DFT results

[rVV10] HfZr2Se5S in Cm, #8: average volume per atom = 25.5 A^3/atom